[hybrid DFT (HSE06)] zinc oxide ZnO, oxygen vacancy next to a nitrogen substitutional on oxygen, charge 0, spin 1/2, about Cs symmetry, nucleus: Zn with 3 O at 1.93 to 1.98 Å, 3.37 Å from the atom with the most spin (remark: this charge is never the stable one): CQ(⁶⁷Zn) = 40.5 MHz, nuclear quadrupole coupling asymmetry η = 0.34, spin density integrated over the atom's Voronoi cell = 0.136 electrons, spin-up minus spin-down s occupation in the atom's PAW sphere = 0.014 electrons, p-projected spin magnetization within the atom's PAW sphere = 0.021 electrons, d contribution to the site's PAW-sphere spin magnetisation = 0.005 electrons
[PBEsol on HSE06 geometries] indium gallium zinc oxide InGaZnO4 (P2/m), selenium substitutional on oxygen, Ga and Zn ordered in rows, charge +3, spin 1/2, on the O site with 1 Ga and 3 In at a mean 2.15 Å, about C1 symmetry, nucleus: Zn with 4 O at 1.94 to 2.15 Å, 2.92 Å from the atom with the most spin (remark: this charge is never the stable one): CQ(⁶⁷Zn) = 33.4 MHz, spin density integrated over the atom's Voronoi cell = 0.003 electrons